First-principles data

OsTlO3 (space group R-3), (10-11) surface plane, 9.0 Å slab by HSE12s+SOC (remark: doubtful: it includes the strain energy of another functional's geometry) -> E_surf 0.29 J m-2
SrMgPtGa2 (space group Imm2), (100) surface plane, 8.7 Å slab by TM (remark: doubtful: it includes the strain energy of another functional's geometry) -> E_surf 1.12 J m-2
Sc4Rh2CuZn (space group R-3m), (10-10) surface plane, 3.9 Å slab by r2SCAN+rVV10 (remark: doubtful: it includes the strain energy of another functional's geometry) -> E_surf 1.72 J m-2
ordered W0.5Mo0.5Ge2 (space group P4/mmm), (110) surface plane, 4.7 Å slab by PBEsol -> E_surf 1.79 J m-2
W2RuNi2Si4 (space group P3m1), (11-20) surface plane, 7.8 Å slab by HISS (remark: doubtful: it includes the strain energy of another functional's geometry) -> E_surf 2.07 J m-2
AcCN2F (space group P21/m), (010) surface plane, 8.2 Å slab by r2SCAN+SOC (remark: doubtful: it includes the strain energy of another functional's geometry) -> E_surf 0.72 J m-2
TaPt (space group P4/mmm), (110) surface plane, 17.8 Å slab by r2SCAN+SOC -> E_surf 2.77 J m-2
Zr2GaC (space group R-3m), (11-20) surface plane, 9.9 Å slab by PET-OMAD-S (machine-learned potential) -> E_surf 2.26 J m-2
In2SnSe (space group I-42d), (110) surface plane, 9.0 Å slab by SCAN (remark: doubtful: it includes the strain energy of another functional's geometry) -> E_surf 0.40 J m-2
ScZr3In3 (space group P63/m), (0001) surface plane, 4.9 Å slab by HSE06 (remark: doubtful: it includes the strain energy of another functional's geometry) -> E_surf 1.23 J m-2
Bi2AsS2 (space group C2/m), (010) surface plane, 6.1 Å slab by PET-OMat-S (machine-learned potential) -> E_surf 0.49 J m-2
BaPdIn (space group P213), (110) surface, 10.1 Å film by PBEsol -> E_surf 0.62 J m-2
Sc3Zn4Si2 (space group P-62m), (10-10) surface, 11.1 Å film by SOGGA (remark: doubtful: it includes the strain energy of another functional's geometry) -> E_surf 1.84 J m-2
LiO2 (lithium superoxide) (space group Pbca), (001) surface plane, 3.7 Å slab by HSE06 -> E_surf 0.29 J m-2
WRh4Pt4 (space group I4/mmm), (100) surface plane, 8.2 Å slab by PBEsol -> E_surf 2.75 J m-2
ordered Ti2Ge0.5Si0.5 (space group P4/mcc), (101) surface plane, 9.6 Å slab by r2SCAN -> E_surf 2.10 J m-2